Simulation summary

r2SCAN run on Co5Ni2Al7 [C2/m] finished: lattice parameter a = 12.07 Å, lattice parameter b = 4.027 Å, lattice parameter c = 8.544 Å
LAK run on V2AlC MAX phase, Ge(C) defect, 1 out of 8 (remark: doubtful: it includes the strain energy of another functional's geometry) finished: ΔE_sub = 5.34 eV
MS-B86bl run on Nb5Ru3 [P4/mmm] (remark: doubtful: it includes the strain energy of another functional's geometry) finished: ΔH_f = -0.19 eV atom⁻¹
PBEsol run on ScNbAs [P4/nmm], Hf substituting for Sc, 1 in 8 finished: density of states within about 0.4 eV of the Fermi energy = 0.562 states/eV per atom
PET-OMat-S (machine-learned potential) run on Ba5P4 [Cmce], (001) surface, 4.2 Å film finished: surface energy = 0.41 J m⁻²
PBEsol run on Ti5MoCu2 [I4/mmm], Va(Ti)[0] defect (next to 2 Cu, 4 Mo and 8 Ti), relative to the pure elements, supercell of 32 atoms finished: defect formation energy = 1.47 eV
r2SCAN run on ScPtGa [P-6m2], Nb substituting for Sc, 1 in 12 (remark: doubtful: the cells may differ in a second way, such as a distortion that only some of them made, so their differences needn't come from the stated change) finished: density of states within about 0.4 eV of the Fermi energy = 0.504 states/eV per atom
rev-vdW-DF2 run on PtPd3Te4Se4 [Cm] finished: cell volume per atom = 22.4 A^3/atom